Simulation summary

[TM] Al4As2NP in P3m1, #156, at 2 GPa: volume per atom = 18.3 A^3/atom